FeNiSi2 [Pmn21], -3% (001) biaxial strain
functional: PET-OMat-S (machine-learned potential)
strain energy per atom: 22.47 meV atom⁻¹
average in-plane stress (σxx + σyy)/2 (tensile > 0): -10.25 GPa

Cu2CdGeTe4 [I-4], +1.5% (110) biaxial strain, out-of-plane dimension fixed
functional: PET-OMAD-S (machine-learned potential)
strain energy per atom: 4.549 meV atom⁻¹
average in-plane stress (σxx + σyy)/2 (tensile > 0): 1.654 GPa

WMo2Si6 [C222], ε_[010] = -1.6%, uniaxial
functional: PET-OMAD-S+D3(BJ) (machine-learned potential)
strain energy per atom: 4.029 meV atom⁻¹
longitudinal stress in uniaxial tension (+) or compression (−): -6.515 GPa

HgS [P63mc], -0.5% (10-10) biaxial strain
functional: PBEsol
strain energy per atom: 0.293 meV atom⁻¹
average in-plane stress (σxx + σyy)/2 (tensile > 0): -0.362 GPa

zinc-blende GaSb, +3% strain along the [111] axis, no transverse cell relaxation
functional: MACE-MPA-0 (machine-learned potential)
strain energy per atom: 7.813 meV atom⁻¹
longitudinal stress in uniaxial tension (+) or compression (−): 2.740 GPa

LaLuO3 [P3m1], +1% (0001) biaxial strain
functional: PBEsol
strain energy per atom: 2.145 meV atom⁻¹
average in-plane stress (σxx + σyy)/2 (tensile > 0): 2.502 GPa

ordered ZnS0.5Se0.5 [P-4m2], +3% (100) biaxial strain
functional: PBEsol
strain energy per atom: 14.59 meV atom⁻¹
average in-plane stress (σxx + σyy)/2 (tensile > 0): 3.800 GPa

Mn2FeZnC [P4/mmm], +1.6% uniaxial strain along [001]
functional: MACE-MPA-0 (machine-learned potential)
strain energy per atom: 2.655 meV atom⁻¹
longitudinal stress in uniaxial tension (+) or compression (−): 4.594 GPa

ordered Cd0.375Zn0.625S [P3m1], ε_[1-100] = +2%, uniaxial
functional: r2SCAN
strain energy per atom: 1.818 meV atom⁻¹
longitudinal stress in uniaxial tension (+) or compression (−): 1.406 GPa

ordered Zr0.75Ti0.25O2 [I-42m], -1.5% (001) biaxial strain
functional: rigid-ion Morse (force field)
strain energy per atom: 10.16 meV atom⁻¹
average in-plane stress (σxx + σyy)/2 (tensile > 0): -9.953 GPa

Cd5Hg3S7Se [R3m], ε_[0001] = +1.5%, uniaxial
functional: Stillinger-Weber (force field)
strain energy per atom: 1.679 meV atom⁻¹
longitudinal stress in uniaxial tension (+) or compression (−): 1.427 GPa

TiNbN2 [P4/mmm], +2% strain along the [100] axis, no transverse cell relaxation
functional: rVV10
remark: doubtful
strain energy per atom: 5.273 meV atom⁻¹